First-principles data

r2SCAN+rVV10 gives the Ag3Sn(100)/Bi2TeO6(110) interface (remark: this method failed a lab check: work of separation) an ideal work of separation (W_sep) of 1.19 J/m^2. r2SCAN meta-GGA gives the (33-1) surface of Zn3SeS2 (Cc) an E_surf of 0.50 J/m^2. r2SCAN meta-GGA gives a (210)-oriented surface of CoMn (Pm-3m) an electron work function of 4.04 eV. r2SCAN+rVV10 predicts that the Ag(111)/SrCO3(001) interface, lattice match 2 (remark: this method failed a lab check: work of separation) has an ideal work of separation (W_sep) of 0.430 J/m^2.